Simulation summary

We ran DFT (r2SCAN) on Sr3Ga2P4 (strontium gallium phosphide) in C2/c and found that its bulk modulus is 54 GPa.
We ran DFT (r2SCAN) on Na2Zn2S3 (sodium zinc sulfide) in P21/c and found that its bulk modulus is 42 GPa.
When Sr2LaBiO6 in P21/c is calculated with r2SCAN+rVV10, the ρ is 6.54 g/cm3, the E_compound − E_competing phases is -16 meV per atom and the atomisation energy per atom is 5.43 eV atom⁻¹.
We ran DFT (r2SCAN) on a (20-21) slab of Ca7Mg4VO12 (calcium magnesium vanadium oxide) in P3m1 (remark: may be polar) and found that its surface energy is 1.3 J m-2.
We ran DFT (r2SCAN) on NaGdO2 in I41/amd and found that its bulk modulus is 100 GPa.
We ran G₀W₀@r2SCAN on orthorhombic Ru2Si3 (start: r²SCAN) and found that its lowest direct E_g^QP (G0W0 from r2SCAN) is 1.04 eV and its smallest vertical gap minus band gap by single-shot GW on r2SCAN orbitals is 0.00 eV. In the lab, Ru2Si3 (Pbcn) shows a band gap of 1.1 eV (300 K).
We ran r2SCAN+rVV10 on a neutral Cd monovacancy (VCd) in zinc-blende CdSe (cadmium chemical potential at its upper limit) and found that its E_f is 3.8 eV.
We ran the study of adsorption in BEEF-vdW (on RPBE's structures) on a (0 1 0) slab of Ta-W compound TaW in Cmmm and found that its standard deviation of the oxygen adsorption energy over the BEEF-vdW ensemble is 0.17 eV, its standard deviation of the nitrogen adsorption energy over the BEEF-vdW ensemble is 0.15 eV and its spread of the difference between the N* and O* binding energies across the BEEF-vdW ensemble is 0.21 eV.
When Zn4BeS5 (zinc beryllium sulfide) in I-4m2 is calculated with DFT (r2SCAN), the E_form is -1.0 eV atom⁻¹.
We ran r2SCAN+rVV10 on Ba6CeO8 (barium cerium oxide) in Fm-3m and found that its volume per atom is 21 Å3/atom.
When Zr2Be3Si (zirconium beryllium silicide) in Fmmm is calculated with DFT (r2SCAN), the E_form is -0.5 eV atom⁻¹.
We ran r2SCAN, against HSE06's band edges on Co incorporated on the Te sublattice (Co_Te) in V2Te2O9 in Fdd2 and found that its donor energy level below the bottom of the conduction band is 2.12 eV, its acceptor level position above E_v is 1.53 eV and its ionization energy of the deepest defect level, measured from the nearer band edge is 1.53 eV.